We ran GGA-PBEsol on a single Au adatom at a B step (with a triangular microfacet) of Ru(0001) (remark: the same calculation in r2SCAN+rVV10 missed its lab check on metal adatoms) and found that its atomic adsorption energy at the ascending step edge, relative to the free atom (negative if bound) is -4.211 eV.